Computed values

## molybdenite (MoS₂) (P6₃/mmc), substitutional N impurity at the S site next to a substitutional F impurity at the S site, 2H polytype, at the measured lattice, charge 0, C3v symmetry, local vibrational mode: the 3rd highest of 3, mostly of atoms other than the defect's N and F, in a phonon gap
PBEsol results
remark: its lab check passed, but had no case like this
harmonic frequency: 249 1/cm

## 4H-SiC, H in an interstitial position next to a substitutional P impurity at the C site, h configuration on the C sublattice, M(q = +2) = 0 μ_B, M(q = +1) = 1 μ_B, with the q = +2 state metastable
r²SCAN results
remark: one charge is never the lowest (negative U); the pair isn't bound at some charges; one vibration describes it poorly; from an extrapolated curve; such values missed their lab check
Huang–Rhys S of the final charge state +1 after a vertical transition at the geometry of charge state +2: 21

## α-cristobalite SiO2(101) with 4.9 single silanols per nm², reaction O-AlMe(OiPr)* + H2O → O-AlMe(OH)* + iPrOH (co-reactant's ligand exchange; following O-H* + AlMe2(OiPr) → O-AlMe(OiPr)* + CH4; the grafted Al is bonded to one O and one OH of the surface), 1.63 nm² cell
RPBE//r²SCAN+rVV10 results
remark: r2SCAN+rVV10 missed its lab check on barriers
transition-state energy above the adsorbed reactants: 0.33 eV
relative energy of the TS (separated reactants = 0): -0.36 eV
reverse activation energy relative to the adsorbed products: 0.14 eV
effective activation barrier E_eff (maximum height of any state above any preceding state, desorption included): 0.82 eV

## reaction NiCp(NO)* → Ni(Cp)* + NO* on Al-terminated Ni2Al3(10-11)
rev-vdW-DF2 results
remark: this method missed its lab check; it probably has a faster way to split; only an estimate, as no saddle converged; further bonds break past the saddle
activation energy from the adsorbed reactant: 0.33 eV
transition-state level on the energy profile, with the gas-phase reactant as zero: -2.92 eV